{"compound": "CuBiW2O8", "space_group": "P1", "method": "HSEsol", "lowest zone-centre optic mode frequency (negative when imaginary) [cm-1]": 54.73}
{"compound": "SrCd₂O₃", "space_group": "Cmmm", "system": "on the lattice of SrCu2O3", "method": "DFT-PBEsol", "lowest zone-centre optic mode frequency (negative when imaginary) [cm-1]": -391.8}